Computed values

Sn6SSe5 in C2/m was studied in PET-OMat-S (machine-learned potential) (remark: without LO-TO splitting), where its maximum zone-center phonon frequency (no LO-TO splitting) equals 149 cm⁻¹.

Within DFT-PBEsol, BeTlCl3 in C2/m (remark: without LO-TO splitting) is found to have a maximum zone-center phonon frequency (no LO-TO splitting) of 618 cm⁻¹.

CaZn2GaAl in I-4m2 was studied in PET-OMat-S (machine-learned potential) (remark: without LO-TO splitting), where its maximum zone-center phonon frequency (no LO-TO splitting) equals 234 cm⁻¹.

Within SevenNet-l3i5 (machine-learned potential), KGeF2Cl in P2_1/m (remark: without LO-TO splitting) is found to have a maximum zone-center phonon frequency (no LO-TO splitting) of 436 cm⁻¹.

Within PET-OMat-S (machine-learned potential), LaNiAu2 in Cmcm (remark: without LO-TO splitting) is found to have a maximum zone-center phonon frequency (no LO-TO splitting) of 173 cm⁻¹.

TaFe2Pt in I-4m2 was studied in DFT-PBEsol (remark: without LO-TO splitting), where its maximum zone-center phonon frequency (no LO-TO splitting) equals 237 cm⁻¹.

Ti3W4 in R-3m was studied in DFT-PBEsol (remark: without LO-TO splitting), where its maximum zone-center phonon frequency (no LO-TO splitting) equals 271 cm⁻¹.

Within PET-MAD-S 1.6 (machine-learned potential), Mg3Au2Zn4 in C2/m (remark: without LO-TO splitting) is found to have a maximum zone-center phonon frequency (no LO-TO splitting) of 273 cm⁻¹.

Within DFT-PBEsol, Mg2Y3In in P4/mmm (remark: without LO-TO splitting) is found to have a maximum zone-center phonon frequency (no LO-TO splitting) of 227 cm⁻¹.

Within DFT-PBEsol, ordered ScPtGa1.5Al0.5 in Cm (remark: without LO-TO splitting) is found to have a maximum zone-center phonon frequency (no LO-TO splitting) of 344 cm⁻¹.

Ba9Ga4 in I4/m was studied in MACE-MPA-0 (machine-learned potential) (remark: without LO-TO splitting), where its maximum zone-center phonon frequency (no LO-TO splitting) equals 93 cm⁻¹.

Within DFT-PBEsol, PdIn4 in P4/nbm (remark: without LO-TO splitting) is found to have a maximum zone-center phonon frequency (no LO-TO splitting) of 162 cm⁻¹.